## AgCaLaTe3 (space group P21/m, no. 11), (010) surface, 6.5 Å thick film
DFT (r2SCAN) results
calculated direct gap Eg,dir: 1.034 eV

## CdTe (space group P42/mnm, no. 136)
hybrid DFT (HSE06) results
calculated direct gap Eg,dir: 1.639 eV
lab value: CdTe (F-43m): band gap = 1.56 eV (0 K)

## FNSr2, (001)-oriented slab, thickness ~13 Å, Br replacing the outermost F atoms
HISS+SOC results
calculated direct gap Eg,dir: 2.507 eV

## ordered Mg0.5Zn0.5Se (space group Pmc21, no. 26)
HSEsol results
calculated direct gap Eg,dir: 2.783 eV
directional harmonic mean hole mass ⟨1/mh*⟩⁻¹: 0.427 m0

## BaCaPb (space group P4/nmm, no. 129), (101) surface, 8.9 Å thick film
hybrid DFT (HSE06) results
remark: doubtful: the gap is so narrow that the bands may be crossed or inverted
calculated direct gap Eg,dir: 0.308 eV

## AsCdGeP (space group Cc, no. 9), (010) surface, 16.5 Å thick film
HSEsol results
calculated direct gap Eg,dir: 1.532 eV

## Cs2SeCl6 (space group Fm-3m), (110) surface, 14.5 Å film
HSE12s results
calculated direct gap Eg,dir: 3.590 eV

## ordered CdS0.5Te0.5 (space group R3m, no. 160), (11-20) surface, 8.7 Å thick film
hybrid DFT (HSE06) results
calculated direct gap Eg,dir: 2.248 eV

## Ag2S3 (space group Fdd2, no. 43), (100) surface, 15.0 Å thick film
DFT-LDA results
calculated direct gap Eg,dir: 0.908 eV

## As2K3Na2Rb (space group P3m1, no. 156), (11-20) surface, 5.3 Å thick film
hybrid DFT (HSE06) results
calculated direct gap Eg,dir: 0.584 eV

## ZrICl (space group C2/m)
DFT-LDA results
calculated direct gap Eg,dir: 0.534 eV

## Cs2STe2Zn2 (space group C2/m, no. 12)
MS0 results
calculated direct gap Eg,dir: 1.892 eV

## PdTeO3 (space group P21/m), sheet, 1 layer
DFT (r2SCAN) results
calculated direct gap Eg,dir: 1.649 eV

## BO2SeY (space group Cmc21, no. 36)
hybrid DFT (HSE06) results
calculated direct gap Eg,dir: 3.870 eV

## Ba2MgAsSb (space group Cmc21), (100) surface, 7.1 Å film
hybrid DFT (HSE06) results
calculated direct gap Eg,dir: 0.937 eV

## As4HgIn4Se (space group R3m, no. 160), (11-20) surface, 8.6 Å thick film
hybrid DFT (HSE06) results
calculated direct gap Eg,dir: 1.508 eV

## Si5Sn2 (space group C2/m, no. 12), (100) surface, H-passivated thin film, t = 16.4 Å
HISS results
calculated direct gap Eg,dir: 1.188 eV

## As2BaLi2 (space group I4/mmm, no. 139), (100) surface, 9.0 Å thick film
HSE03 results
calculated direct gap Eg,dir: 0.631 eV

## CuMgP (space group P-62m, no. 189), (10-10) surface, 16.3 Å thick film
hybrid DFT (HSE06) results
remark: doubtful
calculated direct gap Eg,dir: 0.387 eV

## C4RuSr3 (space group C2/m, no. 12), (010) surface, 3.7 Å thick film
DFT (r2SCAN) results
calculated direct gap Eg,dir: 0.491 eV

## AsF6K (space group C2/m, no. 12), (010) surface, 15.4 Å thick film
hybrid DFT (HSE06) results
calculated direct gap Eg,dir: 8.308 eV

## K2PdF3Br (space group Amm2), (010) surface, 19.8 Å film
HISS+SOC results
calculated direct gap Eg,dir: 3.300 eV

## Pb4CdTe5, (100) film, about 8 Å thick ({322} on the underlying cubic axes), with S for the outermost Te
HISS results
calculated direct gap Eg,dir: 1.128 eV

## BrN3Pb (space group Pnma, no. 62)
hybrid DFT (HSE06) results
calculated direct gap Eg,dir: 3.983 eV